Computed values

## Cu2PdSr2 (C2/m)
DFT-r2SCAN results
lightness (L*): 75
CIE a*: 2
colour coordinate b*: 3
colour coordinate C* (CIELAB): 4

## Rh3CoTi4 (P4/mmm)
DFT-r2SCAN results
lightness (L*): 73
CIE a*: 3
colour coordinate b*: -3
colour coordinate C* (CIELAB): 4

## Sn4Pt3Rh (P2/m)
DFT-r2SCAN results
lightness (L*): 78
CIE a*: 2
colour coordinate b*: 1
colour coordinate C* (CIELAB): 2

## CuNbSc (P4/nmm)
DFT-r2SCAN results
lightness (L*): 78
CIE a*: 2
colour coordinate b*: 1
colour coordinate C* (CIELAB): 2